Computed values

r2SCAN ΔSCF on r2SCAN+rVV10 geometries predicts that a surface Cl atom (bonded to Si; 3.3 Å above the adsorbate-free surface's top heavy atom) beside reacted ClF3 (split into Cl (on Si), 2 × F (on Si) and Cl2FSi (with Cl2Si from the slab, with no bond to the surface)) on Si(111), with one Cl on each top Si atom (coverage 0.87 per nm²) (remark: other products may be lower) has a Cl 2p3/2 core ionization energy (relative to the vacuum level of the surface with no adsorbate, calibrated using one experimental peak) of 206.21 eV.
RPBE//r2SCAN+rVV10 predicts that the removal of one surface atom as TaO2(g) on clean (100) surface of cubic TaN after uptake of 10.4 O atoms/nm² (0.77 nm² cell) (remark: not checked against measurements; a lower structure may exist; a rebuilt layer, which a real surface needn't reach; an upper bound; r2SCAN+rVV10's magnetism here may be an artefact; the slab may be too thin; the starting surface has a lower form) has an energy of removal at the most favourable site found, using surface ligands where any are needed of 6.91 eV.
ωB97X-D3(BJ) gives the gas-phase protonolysis TS for Ru(OH)Cl3 + H2O → Ru(OH)2Cl2 + HCl (singlet path) an abs(ν_imag) of 1075 cm⁻¹ and a Hirshfeld charge of the first reactant fragment of -0.13 e.
one-shot HSE06 on r2SCAN+rVV10 orbitals and geometries predicts that a free-standing (110) slab of tetragonal (P42/nmc) Hf0.5Zr0.5O2 with 6 cation layers (indexed on a 3.6 × 3.6 × 5.2 Å cell, Hf and Zr in alternate planes, with 1 × (O replaced by 2 F) on each face per 26 Å² cell) (remark: not checked against measurements; the bare film is only metastable; it may have no barrier to the lower form; only metastable) has a ΔE_rxn per O exchanged for 2 F (clean-slab reference, HF consumed, H2O formed, negative if favored) of -2.537 eV and a Δ(E_vac − E_VBM) relative to the bare film (bulk VBM, mean of the two faces) of 0.42 eV.
PBEsol on r2SCAN geometries gives Pt on Ti's site in amorphous Ti42Si8N50 (mean over sites) (remark: not checked against measurements; a learned potential made the glass; some hops don't start from their lowest state; sites were chosen for an easy hop of the host's atom) a migration barrier into a neighboring Ti vacancy of 0.76 eV.
HSE06 hybrid DFT gives the Ta interstitial (Ta_i) in Ga3AlP4 [P-43m] (an ordered alloy, with the pure elements as reservoirs) (remark: a lower state may be missing; a hybrid suits this metal reservoir poorly; not checked against measurements) an energy of defect formation with the Fermi level at the gap centre of 3.93 eV, a thermodynamically stable charge state at E_F = E_VBM + E_g/2 of 1 e, a formation energy at the VBM for charge state +2 of 1.75 eV, a formation energy at the VBM for charge state +1 of 2.79 eV, a formation energy at the VBM for charge state 0 of 4.33 eV and a formation energy at the VBM for charge state -1 of 6.38 eV.
r2SCAN meta-GGA gives a Zn atom (bonded to 3 O; 3.50 Å from the defect) at an O vacancy holding one H (charge -1; as H on metal; the missing O was bonded to 2 Ga and 1 Zn; nearest metals Ga at 1.4 Å, Zn at 1.9 Å, Ga at 2.3 Å, Ga at 3.0 Å and Zn at 3.4 Å) in amorphous InGaZnO4 (remark: such values missed their lab check; a learned potential made the glass; it may ionize in a larger cell; metals trap two of the electrons, and in HSE06 such forms are almost never as stable as charge +1) a zinc-67 quadrupolar coupling C_Q of 51.8 MHz and an EFG asymmetry parameter η of 0.25.
RPBE on r2SCAN geometries predicts that vacancy-mediated Si diffusion in ScAl [Pm-3m] (on Al's site, paired with a vacancy of Al) (remark: not checked against measurements) has a solute–vacancy binding energy (positive = attractive) of 0.27 eV.
HSE06 on r2SCAN geometries gives an O atom (bonded to 4 In; 2.56 Å from the defect) at an O vacancy holding one H (charge -1; as H on metal; the missing O was bonded to 4 In; nearest metals In at 2.0 Å, In at 2.0 Å, In at 2.5 Å, In at 2.5 Å and Zn at 3.4 Å) in amorphous 10:1:1 indium-gallium-zinc oxide (remark: such values missed their lab check; a learned potential made the glass; it may ionize in a larger cell; metals trap two of the electrons, and in HSE06 such forms are almost never as stable as charge +1) a ¹⁷O C_Q of -2.14 MHz.
optB88-vdW//rev-vdW-DF2 predicts that the reaction HfCp2Cl* → HfCpCl* + (Cp)* on Si-terminated HfSi(210) (axes b < c < a) (remark: this method puts whole depositions too far uphill) has a Δ_rE for separately adsorbed species of -0.46 eV.
HSE06 on r2SCAN geometries gives an O atom (bonded to 3 Ga; 2.81 Å from the defect) at interstitial H (charge -1; as H on metal; nearest metals Ga at 1.5 Å, In at 2.2 Å, Ga at 2.7 Å, Ga at 3.1 Å and Ga at 3.2 Å) in amorphous In-Ga-O with In:Ga = 1:5 (remark: such values missed their lab check; a learned potential made the glass; usually not the lowest form at this charge) a ¹⁷O C_Q of 3.87 MHz.
rev-vdW-DF2//r2SCAN+rVV10 gives the reaction SiH2CH3* → SiH2* + CH3* (decomposition of an adsorbed fragment; the group's CH3 moves to a surface Ge atom that is two bonds from its site, and its Si atom bonds to a surface Ge atom that is two bonds from its site) at the two atoms of one dimer (Ge-SiH2CH3 and Ge-H) on otherwise clean Ge(001)-2×1 (2.56 nm² cell) (remark: not checked against measurements; the reference surface relaxed to a lower form) a ΔE_rxn, product at the best site found of 0.12 eV.
LDA on r2SCAN+rVV10 geometries predicts that an isolated slab with 6 metal-atom layers built from bulk P21/c Hf0.5Zr0.5O2 in the (-111) orientation (Hf and Zr in alternate planes, with 2 H2O taken up on each face, doped with 2 Y for Hf and 1 O vacancy per 44 Å² cell, dopants in the middle layers) (remark: not checked against measurements) has an E_sol vs. Y2O3 (bixbyite, consumed) and HfO2 (monoclinic, released) of 0.649 eV per Y.
binary-encounter-Bethe (BEB) theory on G0W0 levels//ωB97X-D3(BJ) predicts that gaseous GeMe3(SMe) (name: (methanethiolato)trimethylgermane) (remark: not checked against measurements) has a Maxwellian-averaged ionization rate coefficient at an electron temperature of 2 eV of 7.2e-16 m³/s, a Maxwellian-averaged ionization rate coefficient at an electron temperature of 3 eV of 5.3e-15 m³/s, a Maxwellian-averaged ionization rate coefficient at an electron temperature of 5 eV of 3.2e-14 m³/s and a Maxwellian-averaged ionization rate coefficient at an electron temperature of 10 eV of 1.6e-13 m³/s.
binary-encounter-Bethe (BEB) theory on G0W0 levels//ωB97X-D3(BJ) predicts that gaseous FeS (name: iron monosulfide) (remark: not checked against measurements) has a total electron ionization (EI) cross-section maximum of 9.09 Å² and an E(σ_max) for electron-impact ionization of 65 eV.
HSE06 + transition-state theory with a kT/h prefactor predicts that a missing nitrogen atom near the interface of Al0.25Ga0.75N coherently grown on GaN(0001) (4.2 Å into the GaN from interface 1, the Ga face, (0001), of GaN against Al0.25Ga0.75N, total charge +2, reaction: H in the N vacancy → the vacancy + H on a nearby anion) (remark: one path at one site in one model; the products have a lower arrangement; not checked against measurements) has a base-10 logarithm of the reverse rate constant (s⁻¹) including zero-point energy at 125 °C of 3.4 and a base-10 logarithm of the reverse rate constant (s⁻¹) including zero-point energy at 400 °C of 7.5.
ωB97M-V//ωB97X-D3(BJ) predicts that the gas-phase dissociative electron attachment e⁻ + SbMe2(tBu) → SbMe(tBu) + CH3⁻ (remark: not checked against measurements) has a thermochemical threshold at 0 K of 2.48 eV.
ωB97M-V/C-PCM//B3LYP-D4 gives the breaking of the silicon–silicon bond in Si(OH)3-Si(SiH3)2GeH3 (a molecular model of SiGe) by the F⁻ ion in water (3 further explicit waters, etchant at 1 mol/L, associative path) (remark: this method missed its lab check) an activation free energy at 25 °C (largest rise from the reactants or any earlier minimum) of 42.6 kJ/mol and a common logarithm of the transition-state theory (TST) rate per bond per second in 1 molar etchant at 25 °C of 5.3.
G0W0@ωB97X-D3(BJ)//ωB97X-D3(BJ) gives gaseous Zr(MeCp)2 (name: bis(methylcyclopentadienyl)zirconium) (remark: not checked against measurements) a binding energy of occupied level 19 counted down from the HOMO, degenerate levels counted once of 22.1 eV, a binding energy of occupied level 20 counted down from the HOMO, degenerate levels counted once of 23.6 eV, a binding energy of occupied level 21 counted down from the HOMO, degenerate levels counted once of 26.4 eV, a binding energy of occupied level 22 counted down from the HOMO, degenerate levels counted once of 33.2 eV, a binding energy of occupied level 23 counted down from the HOMO, degenerate levels counted once of 34.4 eV and a binding energy of occupied level 24 counted down from the HOMO, degenerate levels counted once of 35.0 eV.
r2SCAN+rVV10 gives a 6-atom Pt cluster on monolayer 1T-PtSe2 (lowest heaped or upright form) a smallest Pt-Pt separation within the cluster of 2.55 Å, a nearest-neighbour distance to surface Se of 2.28 Å, a sum of the Bader charges of the cluster atoms of -0.37 e, a net spin magnetization of the cluster by Hirshfeld partitioning of 0.0 Bohr magnetons and an E_adh, frozen free-cluster reference (positive = bound) of 7.00 eV.
one-shot HSE06 on r2SCAN+rVV10 orbitals and geometries gives an isolated slab with 5 metal-atom layers built from bulk P21/c HfO2 in the (111) orientation (with 3 HCl taken up on each face per 49 Å² cell) (remark: not checked against measurements; sensitive to the arrangement of H; the k-mesh can miss a band edge) an IP (average of both sides) of 8.65 eV and an electron affinity χ (two-surface average) of 3.84 eV.
r2SCAN meta-GGA predicts that Ni substituting for Cu at the coincidence interface of Al-terminated θ-CuAl2(001) with Ta-terminated WC-type TaN(0001) (substituting for Cu 3.1 Å from the interface plane, one solute atom per 1.08 nm², matched at 3:15 surface cells, rotated by 15°, TaN strained by 0.1% and -3.7%) (remark: not checked against measurements; an idealized interface, with no sites tried inside the TaN) has an E_seg relative to a substitutional site in bulk CuAl2 (negative if bound) of 0.11 eV.
r2SCAN+rVV10 predicts that the ligand transfer F* + HBr → Br* + HF, which hands Br to a top In atom (originally bonded to 3 O and 3 F) on fluorine-terminated bixbyite-type In2O3(111) with a F surface density of 3.4 nm⁻² (1.78 nm² cell) (remark: this method missed its lab check on barriers; a barrierless path may exist) has an apparent activation barrier relative to the separated reactants of 0.13 eV and a reverse barrier height referenced to the adsorbed products of 1.35 eV.
r2SCAN+rVV10 predicts that the band of the O-H stretch of hydrogen-bonded OH bonded to Si (one mode per cell) at the reacting site after the step O-HfCl3* + MeNH2 → O-HfCl2(NHMe)* + HCl (earlier: HfCl4 binds at O-H and loses Cl as HCl) on hydroxylated α-cristobalite SiO2(101) (single silanols, 4.9 OH/nm²) (1.6 nm² cell) (remark: such values missed their lab check in r2SCAN+rVV10; the product may have lower forms) has an ω_harm of 3091 cm⁻¹ and a harmonic frequency with H replaced by D of 2260 cm⁻¹.
PBEsol on rescaled r2SCAN geometries predicts that (111) cleavage through a layer of interstitial H in Ir (iridium) [Fm-3m] (31.27 H per nm² or 2 per primitive cell of the plane, neutral cell, cut between atomic planes 2.22 Å apart) (remark: the guests by themselves already part the crystal) has a change in relaxed ideal work of fracture per H atom (energy at the new surface minus that in the bulk, negative if embrittling) of -1.10 eV and a relative change in relaxed W_sep vs. the pure crystal of -103.5 %.
DD-PBE0 on HSE06 geometries gives the Zn-Zn pair (Zn_Al–Zn_Al) in α-aluminum oxide [R-3c] (charge -1, spin 1/2, about C1 symmetry) (remark: HSE06, which gave the structure, may spread the hole too far) a spin population summed over all Al atoms of -0.01 electrons, a spin population summed over all O atoms of 0.92 electrons and a spin population summed over all Zn atoms of 0.10 electrons.
LAK on r2SCAN geometries predicts that an O atom (neighbours In at 2.02 Å (which has 4 O), In at 2.09 Å (5 O), In at 2.16 Å (5 O); 2.61 Å from the defect) at an O vacancy (charge 0; the missing O was bonded to 1 In, 1 Ga and 1 Zn; nearest metals Zn at 1.6 Å, Ga at 1.6 Å, In at 2.2 Å, Ga at 3.2 Å and Ga at 3.7 Å) in amorphous In-Ga-Zn oxide (In:Ga:Zn = 3:2:1) (remark: such values missed their lab check; a learned potential made the glass) has a ¹⁷O C_Q of 4.59 MHz and an EFG asymmetry parameter η of 0.44.
HSE06 hybrid DFT gives the Sb-vacancy pair (Sb_Si–V_Si) in zincblende SiGe [F-43m] (an ordered alloy, net spin 0 μB at charge +1 and 1 μB at charge 0) (remark: the same atoms are lower as another defect; the spin is unsure; from an extrapolated curve; such barriers missed their lab check, and real ones can be far lower) a classical thermal barrier for electron capture from the 1D configuration-coordinate model, starting charge state +1 of 0.96 eV.
HISS gives near-interfacial O_i defect in an a-La2O3/a-SiO2 stack (4.4 Å into the amorphous La2O3 from interface 1, bonded to 2 La + 1 Si at charge +2, bonded to 2 La + 1 Si at charge -2) (remark: one site in one model; includes a wider rearrangement of the stack; the defect moves or rebonds away from this site; its depth differs with its charge; the same calculation in HSE06 missed its lab check) an effective correlation energy U_eff at charge state -1 of -1.48 eV.
rev-vdW-DF2//r2SCAN+rVV10 predicts that the reaction Zr* + F* + H2O(g) → Zr(OH)* + HF(g) at a top Zr atom (originally bonded to 6 F) on β-ZrF4(100) (1.54 nm² cell) (remark: not checked against measurements) has a ΔE of ligand uptake of 0.25 eV.
r2SCAN meta-GGA gives an O atom (bonded to 4 Ga; 2.93 Å from the defect) at an O vacancy (charge 0; the missing O was bonded to 3 Ga; nearest metals Ga at 1.2 Å, Ga at 1.7 Å, Ga at 2.6 Å, Ga at 3.1 Å and Ga at 3.1 Å) in amorphous Ga-Zn oxide (Ga:Zn = 5:1) (remark: such values missed their lab check; a learned potential made the glass; includes a lasting rearrangement of the glass) a ¹⁷O C_Q of 2.48 MHz and an EFG asymmetry parameter η of 0.86.
r2SCAN+rVV10 predicts that a surface Rh atom (bonded to 9 Rh, and to N of the adsorbate; 0.1 Å above the adsorbate-free surface's top heavy atom; one of 2 alike) beside the adsorbed product of the step NH2* → NH* + H* (earlier: NH2 is adsorbed alone) on clean Rh(111) (coverage 1.01 per nm²) (remark: the product may have lower forms) has a smallest bond length d(Rh–Rh) of 2.65 Å, a longest Rh–Rh bond length of 2.74 Å and a d(Rh–N_ads) of 1.97 Å.